Computed values

With r2SCAN ΔSCF, we obtain for an O atom (neighbours Ga at 1.88 Å (which has 5 O), In at 2.18 Å (5 O), In at 2.31 Å (7 O); 2.91 Å from the defect) at an O vacancy holding two H (charge 0; as two H on metals; the missing O was bonded to 3 In and 1 Zn; nearest metals In at 2.1 Å, In at 2.2 Å, Zn at 2.3 Å, In at 3.1 Å and In at 3.2 Å) in amorphous indium gallium zinc oxide with an atomic ratio of In:Ga:Zn = 10:1:1 (remark: not checked against measurements; a learned potential made the glass) an O 1s core-level binding energy shift relative to the O average in the defect-free film of -0.70 eV.
Calculations on the etch step CHF3(g) → CHF2 (on 1 Cu) + F (on 3 Cu) (CHF3 breaking its C-F bond) on bare Cu(111) (0.88 nm² cell) with rev-vdW-DF2//r2SCAN+rVV10 (remark: not checked against measurements) yield an intrinsic barrier from the adsorbed state of 1.73 eV, an energy of the transition state relative to the isolated reactants of 1.60 eV, an activation barrier in the reverse direction of 1.14 eV and a highest overall barrier between any state and a later state on the energy profile of 1.73 eV.
With ωB97M-V//PBE0-D3(BJ), we obtain for the gas-phase reaction GaH2Cl → GaHCl + H (remark: not checked against measurements) a reaction enthalpy for bond cleavage at 298 K of 327.3 kJ/mol, a ΔG (298 K, 1 bar) of 291 kJ/mol, a ΔG (500 K, 1 bar) of 266 kJ/mol and a ΔG (700 K, 1 bar) of 241 kJ/mol.
Calculations on W_2 on α-cristobalite SiO2(101) with 4.9 Cl/nm² (unreacted with the surface) with rev-vdW-DF2 (remark: the same calculation in r2SCAN+rVV10 missed its lab check; rests on an intact structure that is metastable against reacting with the surface) yield an energy of the heaped or upright form less the flat-lying form of 0.06 eV.
With RPBE + transition-state theory with r2SCAN vibrations, we obtain for ZrSi2 (Cmcm) (0.2 at.% excess Si) (remark: the same calculation in r2SCAN missed its lab check on diffusion in compounds; a lower path may exist) a local Arrhenius slope at 300 °C, as an activation energy, of the net-transport (not tracer) diffusivity of Zr in the a direction of 2.84 eV, a lg D of Zr parallel to a at 100 °C, mass-transport diffusivity rather than tracer diffusivity, D in cm² s⁻¹ of -44.7, a lg D of Zr parallel to a at 300 °C, mass-transport diffusivity rather than tracer diffusivity, D in cm² s⁻¹ of -31.2 and a lg D of Zr parallel to a at 400 °C, mass-transport diffusivity rather than tracer diffusivity, D in cm² s⁻¹ of -27.5.
With transition-state theory on rev-vdW-DF2//r2SCAN+rVV10, we obtain for the reaction MoCl5 → MoCl4* + Cl* at a full inhibitor layer of 1,2,4-triazole (bound by triazole → C2H2N3* + ½ H2; 5.6 per nm²), less one molecule per cell, on pristine TiN(100) (1.78 nm² cell, gas at 10 Pa) (remark: not checked against measurements; from a constrained structure, not a true saddle; with estimated vibrations) a log10(r_fwd / s⁻¹) per site at 400 °C, reverse reaction neglected of 4.1.
With LAK on r2SCAN geometries, we obtain for an O atom (bonded to 2 In and 1 Ga; to 2 In, 1 Ga and 1 Zn without the defect; 2.97 Å from the defect) at an O vacancy (charge +2; the missing O was bonded to 2 Ga and 1 Zn; nearest metals Zn at 2.1 Å, Ga at 2.3 Å, Ga at 2.8 Å, Zn at 3.1 Å and In at 3.1 Å) in amorphous indium gallium zinc oxide with an atomic ratio of In:Ga:Zn = 2:1:2 (remark: such values missed their lab check; a learned potential made the glass) a ¹⁷O NMR quadrupolar coupling parameter C_Q of -3.68 MHz.
With rev-vdW-DF2, we obtain for hydrogen loss from EtCp on Ru(0001) (EtCp_ad → cyclo[C(CHCH3)CHCHCHCH]_ad + H_ad) a d_TS(C-H), breaking bond of 1.46 Å, an abs(ν_imag) at the TS, rigid slab of 839 cm-1, a net QTAIM charge on the adsorbate in the transition state of -0.40 e and a ZPE(TS) − ZPE(reactant state) of -0.12 eV.
Calculations on SiGe oxide etching by acid hydrolysis with H3O⁺(aq) (cluster SiF3-OGe(OH)3, Si-O bond broken) (3 further explicit waters, etchant at 1 mol/L, associative path) with r2SCAN-D4/SMD//B3LYP-D4 (remark: this method missed its lab check; probably too high, as the hydronium must stay beside the bond) yield a ΔG‡(25 °C, largest rise from reactants or any earlier minimum) of 54.4 kJ/mol and a log10 of the reaction rate per bond in 1/s from the Eyring equation at 25 °C with 1 M etchant of 3.3.
Calculations on the aqueous oxidation of the Ge-Ge bond of Ge(GeH3)F2-GeH3 (a cluster model of germanium) by H2O2 (3 further explicit waters, etchant at 1 mol/L, multistep oxidation) with ωB97M-V/SMD//B3LYP-D4 (remark: this method missed its lab check) yield a reactant complex (RC) electronic energy relative to infinitely separated reactants of -31.8 kJ/mol, an electronic energy of the first transition state (Ge–O bond formation with 2 hydrogen transfers) with respect to the isolated reactants of 4.4 kJ/mol, an electronic energy of the intermediate adduct with respect to the isolated reactants of -6.0 kJ/mol, an electronic energy of the second transition state relative to the separated reactants (Ge-O forms, Ge-Ge breaks and O-O breaks) of 60.1 kJ/mol and a ΔE_elec of the product complex vs. separated reactants of -417.8 kJ/mol.
With hybrid DFT (HSE06), we obtain for P42/nmc-phase HfO2 whose cation sites are 3.12% Mg and whose O sites are 1.56% vacant, the vacancies compensating the dopant (stress-free, one quasi-random Hf31MgO63 cell) (remark: not checked against measurements; the tetragonal cell is distorted, and is tetragonal only on average) a shortest edge length of the pseudo-cubic unit cell of 5.064 Å, an intermediate pseudocubic lattice parameter of 5.072 Å and a largest pseudocubic lattice parameter of 5.179 Å.
With DFT-LDA, we obtain for cation-codoped polar orthorhombic ZrO2 containing Lu (3.12% of cation sites) and Ta (3.12% of cation sites) (stress-free, one quasi-random Zr30LuTaO64 cell, single domain, axis 1 the long one and 3 along the polarization as counted from fluorite) (remark: not checked against measurements) a C44 of 87 GPa, a C55 of 93 GPa and a C66 of 130 GPa.